{"compound": "Mn2Ag2AlS6", "system": "(010)-oriented film, around 10 Å in thickness, indices relative to the ordered structure's axes", "method": "DFT-HSE06", "largest local spin magnetic moment μ_spin [Bohr magnetons]": 3.695}
{"compound": "rhombohedral LaNiCu2", "space_group": "R3m", "system": "point defect V_Cu⁰ (10-fold site), simulation box of 32 atoms", "method": "DFT-PBEsol", "N(E) within ~0.4 eV of EF [states/eV per atom]": 0.606}
{"compound": "orthorhombic Sc4AsBi3", "space_group": "Cmmm", "system": "point defect V_Bi⁰ (site 2 of 2), pure-element reservoirs, 32-atom supercell", "method": "BLYP", "remark": "doubtful: it includes the strain energy of another functional's geometry", "E_form [eV]": 2.05}
{"compound": "tetragonal TbTi2Ga4 (101)", "space_group": "I4/mmm", "system": "slab thickness = 4.2 Å", "method": "DFT-HSE06", "net magnetic moment μ [μB/atom]": 1.21}
{"compound": "monoclinic HfZrTiTe4Se2", "space_group": "Cm", "method": "DFT (LDA)", "calculated electronic band gap [eV]": 0.00}
{"compound": "triclinic BaCuP2O7", "space_group": "P-1", "system": "point defect Lu_Ba, substituted fraction x = 1/4", "method": "vdW-DF", "remark": "doubtful", "total spin magnetic moment of the cell [Bohr magnetons]": 0.394, "largest local spin magnetic moment μ_spin [Bohr magnetons]": 0.556}
{"compound": "orthorhombic Sr2SnSb2", "space_group": "Cmc21", "method": "PET-OMat-S (machine-learned potential)", "E_f [eV atom⁻¹]": -0.73}
{"compound": "trigonal VSn4S5Se5", "space_group": "P3m1", "system": "point defect Li_i⁰, simulation box of 45 atoms", "method": "BEEF-vdW", "N(E) within ~0.4 eV of EF [states/eV per atom]": 0.317, "spin polarization near the Fermi level [%]": 48.50}